First-principles data

Compound  Space group  Method  Mean density of states in a window of roughly ±0.4 eV centred on E_F [states/eV per atom]
trigonal WSi2C3  P3m1, no. 156  GGA-PBEsol  0.304
rhombohedral KCd4As3 (potassium cadmium arsenide)  R-3m, no. 166  OFR2  0.078
orthorhombic Sc-Zn-Al compound Sc6ZnAl5  Cmmm, no. 65  DFT-LDA  0.531
monoclinic Sc6SiSe3S2  C2/m, no. 12  r²SCAN  0.442